Calculations on a free-standing (110) film of 12 cation layers cut from anatase (I41/amd) TiO2 (with 1 HF taken up on each face per 25 Å² cell) with HSE06 on r²SCAN+rVV10 geometries (remark: not checked against measurements; sensitive to the arrangement of H) yield an abs. face-to-face vacuum-level offset of 0.01 eV and an ionisation energy change ΔIE from the bare film (bulk band-edge reference, two-face average) of 2.04 eV.

With r²SCAN+rVV10, we obtain for HfS2 under HfSSe (S-Hf-Se from the bottom), AbC BaC-stacked bilayer (sites lettered from the bottom, anions in capitals, strained to a common lattice) (remark: not checked against measurements) a valence-band maximum (VBM) at Γ vs. vacuum above the slab of -6.074 eV, a fraction of the VBM state localized on layer 1 from the bottom of 0.00 %, a fraction of the VBM state localized on layer 2 from the bottom of 100 %, a CBM at M vs. vacuum (top surface) of -5.133 eV, a contribution of layer 1 from the bottom to the conduction band minimum of 97 % and a contribution of layer 2 from the bottom to the conduction band minimum of 3 %.

Calculations on the gas-phase dissociative electron attachment e⁻ + BMe3(SMe2) → BMe2(SMe2)⁻ (as loosely held pieces) + CH3 with CCSD(T)//ωB97X-D3(BJ) (remark: not checked against measurements) yield a reaction threshold energy from thermochemistry at 0 K of 2.65 eV.

Calculations on a nearest-neighbor Bi_Si–Te_Si pair in c-Si (charge 0, spin 1/2, about C3v symmetry, nucleus: Te with 3 Si at 2.57 to 2.58 Å and 1 Bi at 3.21 Å, part of the defect, 2.57 Å from the atom with the most spin) with DD-PBE0 on HSE06 geometries (remark: probably depends on the cell's size; the isotropic part lacks core polarization) yield a ¹²⁵Te isotropic hyperfine parameter a of -1779 MHz and an anisotropic ¹²⁵Te hyperfine constant b (A∥ = a + 2b) of -46.0 MHz.

With BEEF-vdW on rescaled rev-vdW-DF2 geometries, we obtain for outward migration of atomic nitrogen at the aluminum-terminated (110) surface of Al3Ti (the most weakly bound atom of an adsorbed layer of 5.7 N atoms/nm² (4 per cell), with the others left on the surface, from its most stable site 2.15 to 5 Å deep to that up to 2.15 Å deep) (remark: not checked against measurements; a lower route may have been missed) an overall barrier height excluding zero-point energy of 0.81 eV.

Calculations on a restructured α-cristobalite-phase SiO2(101) with NH2 present, after adsorbing 3.7 HF per square nanometre (1.63 nm² cell) with HSE06//r²SCAN+rVV10 (remark: the surface is metastable, as it has a lower form) yield a shift of the vacuum level from the unmodified surface, relative to the potential deep in the slab of 0.42 eV.

With hybrid DFT (HSE06), we obtain for a Ge atom (bonded to 2 O at 1.75 to 2.04 Å and 2 Ge at 2.43 to 2.45 Å; 2.5 Å from the defect's centre; 1.0 Å into the Ge from the interface) at interstitial H (charge +1; 0.1 Å into the amorphous GeO2 from the interface) in a stack of GeO2 layer on the (001) surface of germanium (remark: one small model of the interface) a germanium partial atomic charge (IAO scheme, ground state) of 0.84 e.

With RPBE ΔSCF on r²SCAN+rVV10 geometries, we obtain for a surface Cu atom (bonded to 9 Cu, and to O of the adsorbate; 0.1 Å above the adsorbate-free surface's top heavy atom; one of 3 alike) beside intact adsorbed Ti(OiPr)4 on bare (111)-oriented copper surface (coverage 0.67 per nm²) (remark: its lab check passed, but had no case like this) a BE(Cu 2p3/2) relative to the Fermi edge with single-line experimental calibration of 932.54 eV and a Cu 2p3/2 CLS relative to the substrate component of -0.27 eV.

With HSE06 ΔSCF on r²SCAN+rVV10 geometries, we obtain for a C atom (in C4H10AlO; bonded to 3 H and C; one of 2 alike) of reacted AlMe2(OiPr) (split into C4H10AlO (on Al and N) and CH3 (on Al)) on pristine AlN(10-10) (coverage 0.59 per nm²) (remark: its lab check passed, but had no case like this; other products may be lower) a C 1s core ionization energy (relative to the vacuum level of the surface with no adsorbate, calibrated using one experimental peak) of 289.76 eV.

Calculations on the reaction C2H5* → H* + C2H4(g) (β-hydride elimination; the group's β H atom goes to a surface Sb atom that is three or more bonds from its site) at two bonded surface atoms (Ga-C2H5 and bare Sb) on otherwise uncovered (110) surface of GaSb (1.58 nm² cell) with HSE06-D3(BJ)//r²SCAN+rVV10 (remark: not checked against measurements) yield a backward barrier from the adsorbed products of 0.08 eV.

Calculations on La diffusion via vacancies in hexagonal Ti5Si3 in P6_3/mcm (on Ti's site, paired with a vacancy of Ti) with DFT (r2SCAN) (remark: not checked against measurements; an upper bound; activation energies built on it missed their lab check) yield a diffusion barrier along [001] of 3.14 eV, an upper limit on the migration energy for diffusion in all three dimensions of 4.74 eV and a highest saddle-point energy for solute jumps, relative to the most stable solute–vacancy pair of 0.77 eV.

With harmonic transition-state theory on RPBE//rev-vdW-DF2, we obtain for the reaction CH3OH* → CH3* + OH* on Ru(0001) precovered with 5.9 C2H5 per nm² (1.02 nm² cell) (remark: the program warned about an electronic state; a lower path, on which other bonds change too, may exist; the reactant is unbound in this method, so this means little) a log10 kf(200 °C) in s⁻¹ of -16.7, a log10 kf(300 °C) in s⁻¹ of -11.7 and a log10 kf(400 °C) in s⁻¹ of -8.2.